First-principles data

r²SCAN run on Mg6Fe23 [Fm-3m] finished: largest atomic moment = 2.88 μB, magnetisation = 1.70 T, size of the spin polarisation at Fermi level = 32 %, lead of parallel spins over the best other order = 41 meV per magnetic atom
diffusion Monte Carlo on cohesion (with LDA's fixed nodes, against r2SCAN) run on BaSr3Si4O12 [C2] finished: correction by diffusion Monte Carlo to the cohesive energy = -0.02 eV per atom
r²SCAN run on LaRh2P2 [P4/nmm] finished: magnetic moment = 0.00 μB/atom
r²SCAN run on SrPdSn [Pnma], no spin finished: formation energy = -0.79 eV/atom
r²SCAN run on Ta4NiGa(221) slab [P4/nbm], nonmagnetic calculation finished: work function = 4.18 eV
r²SCAN run on Ca3Zn [Cmcm] finished: formation energy = -0.13 eV/atom
r2SCAN0 run on magnesium zirconium trioxide [R3c] finished: magnetic moment = 0.00 μB/atom
r²SCAN run on Ra2CoNi4Ge4 [C2/m] (remark: the magnetic order is undecided) finished: largest atomic moment = 1.70 μB, magnetisation = 0.09 T, size of the spin polarisation at Fermi level = 7 %, lead of parallel spins over the best other order = -3 meV per magnetic atom
r²SCAN run on HfVSi [I4/mmm] finished: formation energy = -0.77 eV/atom
r²SCAN run on Na5AgO4 [C2/m], (131) surface finished: surface energy = 0.76 J/m2
the RPA on formation and cohesion (on r2SCAN's orbitals) run on Ca3TeO6 [P21/c] finished: cohesive energy by the RPA = 4.82 eV per atom, formation energy by the RPA = -2.65 eV per atom
r²SCAN run on SrAlSiN3 [Cc] finished: volume = 12.2 Å³/atom
HSE06 run on Gd3YO6 [Ia-3] finished: formation energy = -3.60 eV/atom
HSE06 run on Ge3Se2S [P3m1] finished: calculated least direct gap = 0.72 eV
AFQMC on cohesion (against r2SCAN) run on BaSrMgTeO6 [F-43m] finished: correction by AFQMC to the cohesive energy = -0.03 eV per atom
r2SCAN+DMFT at 600 K with a fixed double counting, paramagnetic run on Fe4Ni [I4/m], double counting: fixed, bands: r2scan, kelvin: 600 finished: paramagnet's gap by DMFT = 0.0 eV, paramagnet's largest lasting local moment along one axis by DMFT = 1.89 μB, largest instantaneous local moment along one axis by DMFT = 2.40 μB
PBEsol+DMFT at 600 K with a fixed double counting, paramagnetic run on Ti3ZnN [Cmcm] finished: paramagnet's gap by DMFT = 0.0 eV, mass enhancement by DMFT = 1.18, electronic heat capacity coefficient γ by DMFT, per formula unit = 10.9 mJ/(mol K²), largest instantaneous local moment along one axis by DMFT = 1.62 μB, paramagnet's largest lasting local moment along one axis by DMFT = 0.10 μB
r²SCAN run on V6NiGa [Pm-3], (210) surface finished: surface energy = 2.48 J/m2
r2SCAN+rVV10, quasi-harmonic to first order run on Hg3Ga2S6 [R3] finished: mean linear thermal expansion at 300 K by r2SCAN = 8.2 10⁻⁶/K, mean linear thermal expansion from 300 to 1000 K by r2SCAN = 8.9 10⁻⁶/K, mean Grüneisen parameter at 300 K by r2SCAN = 0.63, thermal pressure coefficient at 300 K by r2SCAN = 1.00 MPa/K
r2SCAN+U run on K3Mn2O8 [R-3m] finished: calculated band gap = 0.00 eV
r²SCAN run on K3AlO3 [C2/m] finished: bulk modulus = 46 GPa
AFQMC on cohesion (with the RPA's size correction) run on diamond cubic Si [Fd-3m] finished: cohesive energy by AFQMC = 4.758 eV per atom, share of the cohesive energy that comes from correlation = 37 % [experiment: cohesive energy = 4.63 eV per atom (0 K)]
r2SCAN+rVV10 run on CdAlSbS [R3m] finished: density = 4.51 g/cm³, energy above competing phases = 36 meV/atom, cohesive energy = 3.29 eV/atom
r2SCAN+U run on GdBi3Fe4O12 [Pm] finished: volume = 11.9 Å³/atom